At the HSE06 ΔSCF on r2SCAN+rVV10 geometries level, a surface Zr atom (bonded to 5 O, and to O of the adsorbate; 1.0 Å below the adsorbate-free surface's top heavy atom) beside intact adsorbed acetone on clean (-111)-oriented monoclinic ZrO2 surface (coverage 0.75 per nm²) (remark: its lab check passed, but had no case like this; its calibration, in a metal, may not carry over; a bond of the surface opens; less sure for a transition metal in a compound) shows a core-level Zr 3d5/2 binding energy (from the vacuum level of the adsorbate-free surface, calibrated to one measured line) of 186.49 eV.